Calculated properties

Crystal; Symmetry; System; Functional; Lowest optical phonon at the zone centre (negative if imaginary) [cm⁻¹]
rhombohedral thallium gallium telluride (TlGaTe2); R-3m; -; PET-OMat-S (machine-learned potential); 41.97
chalcopyrite ZnGeAs2; I-42d; +1.5% uniaxial strain along [001]; r²SCAN; 76.25
hexagonal boron arsenide (BAs); P6_3/mmc; +3% (0001) biaxial strain; LDA; 23.87
tetragonal WTiO5; I4mm; -; PET-MAD-S 1.6 (machine-learned potential); -176.6
orthorhombic CoFe7; Immm; -; MACE-MPA-0 (machine-learned potential); 122.1
Rh6GeSi; P4/mmm; -; PET-OMat-S (machine-learned potential); 82.83
trigonal GaIn2As2Sb; P-3m1; -; MACE-MPA-0 (machine-learned potential); 50.57
Ba3NAs; Pm-3m; -0.5% uniaxial strain along [111]; GGA-PBEsol; -226.4
cubic Co3Fe; Pm-3m; -; r²SCAN; 201.0
TaFeSe4; -; ultrathin sheet, ε = +3.6% along the shortest lattice translation, zero transverse strain; PET-MAD-S 1.6 (machine-learned potential); 66.92
tetragonal bismuthyl bromide; P4/nmm; under uniaxial strain of -0.75% in the [100] direction; MACE-MPA-0+D3(BJ) (machine-learned potential); 58.63
ZrSe2; -; sheet, -2.4% uniaxial strain along a shortest lattice vector; GGA-PBE; 88.24